First-principles data

LaInC (P4/nmm) (on the lattice of LaInO) was studied in WC (remark: doubtful), where its density of states within about 0.2 eV of the Fermi level equals 0.827 states/eV per atom.
Within MGGAC, Mo3Ru (P2/m) (on the lattice of Mo3Ag) is found to have a density of states within about 0.2 eV of the Fermi level of 1.086 states/eV per atom and a mean Fermi velocity of 4.040 10⁵ m/s.
MgY₃O (Pm3̄m) was studied in SCAN+rVV10 (remark: doubtful), where its density of states within about 0.2 eV of the Fermi level equals 0.470 states/eV per atom.
Within MS0, La2InNiB2N2 (P-4m2) is found to have a density of states within about 0.2 eV of the Fermi level of 0.322 states/eV per atom.
CdZn8 (I4/mmm) was studied in PBEsol, where its density of states within about 0.2 eV of the Fermi level equals 0.324 states/eV per atom.
Within rSCAN, MnP-type NiSi (Pnma) (+2% biaxial strain in the (100) plane, other dimensions held) (remark: doubtful) is found to have a density of states within about 0.2 eV of the Fermi level of 0.255 states/eV per atom.
TaPt (Pmma) was studied in r2SCAN, where its density of states within about 0.2 eV of the Fermi level equals 0.775 states/eV per atom and its mean Fermi velocity equals 4.039 10⁵ m/s.
Ti2Ag (I4/mmm) (-2% uniaxial strain along [100]) was studied in r2SCAN, where its density of states within about 0.2 eV of the Fermi level equals 0.692 states/eV per atom, its mean Fermi velocity equals 3.364 10⁵ m/s, its energy relative to the unstrained cell equals 2.766 meV/atom and its uniaxial stress, positive in tension equals -2.136 GPa.
Within PBEsol, Sn₂Si₃ (Imm2) (on the lattice of Ge2Si3) is found to have a density of states within about 0.2 eV of the Fermi level of 0.100 states/eV per atom.
Within r2SCAN, In₂Al₃As₃Bi₂ (R3m) is found to have a density of states within about 0.2 eV of the Fermi level of 0.083 states/eV per atom.
W₃VC₄ (Cmm2) was studied in HSE06, where its density of states within about 0.2 eV of the Fermi level equals 0.329 states/eV per atom.
Within PBEsol, MnInAl₂ (I4/mmm) is found to have a density of states within about 0.2 eV of the Fermi level of 0.372 states/eV per atom, a mean Fermi velocity of 3.644 10⁵ m/s, a spin polarisation near the Fermi level of 56.95 % and a largest spin moment on one atom of 2.158 μB.